RbLiPbO2 [C2/m] was studied in r2SCAN+rVV10, where its nearest-neighbour Li–O distance equals 1.91 Å, its nearest-neighbour Pb–O distance equals 2.14 Å and its nearest-neighbour Rb–O distance equals 2.81 Å.
Within r2SCAN, EuRuB4 [Pbam] is found to have a shortest B–B distance of 1.72 Å, a nearest-neighbour Ru–B distance of 2.28 Å and a nearest-neighbour Eu–B distance of 2.67 Å.
RaCo(SO4)2 [P-1] was studied in r2SCAN+U, where its nearest-neighbour S–O distance equals 1.45 Å, its nearest-neighbour Co–O distance equals 2.04 Å and its nearest-neighbour Ra–O distance equals 2.82 Å.
NdAu2In4 [Pnma] was studied in r2SCAN, where its nearest-neighbour Au–In distance equals 2.80 Å and its nearest-neighbour Nd–In distance equals 3.29 Å.
Fr2NaYbCl6 [Fm-3m] was studied in r2SCAN+rVV10, where its nearest-neighbour Yb–Cl distance equals 2.59 Å, its nearest-neighbour Na–Cl distance equals 2.73 Å and its nearest-neighbour Fr–Cl distance equals 3.76 Å.
ordered NaGe0.5Si0.5S2 [Pmn21] was studied in r2SCAN, where its nearest-neighbour Si–S distance equals 2.11 Å, its nearest-neighbour Ge–S distance equals 2.30 Å and its nearest-neighbour Na–S distance equals 2.74 Å.
Sr5Ta5O17 [Pnnm] was studied in r2SCAN, where its nearest-neighbour Ta–O distance equals 1.85 Å and its nearest-neighbour Sr–O distance equals 2.48 Å.
Within r2SCAN, Zn3Al2 [R-3m] is found to have a shortest Zn–Zn distance of 2.65 Å and a nearest-neighbour Zn–Al distance of 2.71 Å.
Within r2SCAN+rVV10, C16H20CoO10 [P-1] is found to have a nearest-neighbour H–O distance of 0.98 Å, a nearest-neighbour H–C distance of 1.08 Å, a nearest-neighbour C–O distance of 1.25 Å, a shortest C–C distance of 1.38 Å and a nearest-neighbour Co–O distance of 2.07 Å.
Ba6NiPtAu2 [R3] was studied in r2SCAN, where its nearest-neighbour Ba–Ni distance equals 3.14 Å, its nearest-neighbour Ba–Pt distance equals 3.15 Å and its nearest-neighbour Ba–Au distance equals 3.29 Å.
Y4Zn2GaAl [R-3m] was studied in r2SCAN, where its nearest-neighbour Y–Zn distance equals 3.05 Å, its nearest-neighbour Y–Ga distance equals 3.06 Å and its nearest-neighbour Y–Al distance equals 3.11 Å.
La2RuAg [P2/m] was studied in r2SCAN, where its nearest-neighbour La–Ru distance equals 2.81 Å and its nearest-neighbour La–Ag distance equals 3.35 Å.